With DFT (PBEsol), we obtain for a neutral vacant Pd site (Va_Pd) (site 3 of 4) in tetragonal Hf2MgPd9 (P4/mmm) (simulation box of 24 atoms) an electronic density of states near the Fermi level (within about 0.4 eV) of 0.511 states/eV per atom. Calculations on Pt5Ag3 (Cm) with hybrid DFT (HSE06) yield an electronic density of states near the Fermi level (within about 0.4 eV) of 0.557 states/eV per atom. Calculations on hexagonal CaHfMg14 (P-6m2) with BLYP yield an electronic density of states near the Fermi level (within about 0.4 eV) of 0.565 states/eV per atom. With DFT (r2SCAN), we obtain for orthorhombic NiPt2Ta (F222) an electronic density of states near the Fermi level (within about 0.4 eV) of 0.436 states/eV per atom. Calculations on cubic Au2ScZn (Fm-3m) with DFT (PBEsol) yield an electronic density of states near the Fermi level (within about 0.4 eV) of 0.466 states/eV per atom. With DFT (PBEsol), we obtain for a S dopant on a Se site (S_Se) in triclinic As3La6Se2Te (P-1) (1 in every 6 substituted) an electronic density of states near the Fermi level (within about 0.4 eV) of 0.412 states/eV per atom. Calculations on an O dopant on a N site (O_N) (site 2 of 4) in tetragonal CHf2N4Ti3 (I4mm) (1 in every 20 substituted) with r2SCAN+D3(BJ) yield an electronic density of states near the Fermi level (within about 0.4 eV) of 0.359 states/eV per atom. With r2SCAN-L, we obtain for Ba2Al2P2N (I4/mmm) an electronic density of states near the Fermi level (within about 0.4 eV) of 0.288 states/eV per atom.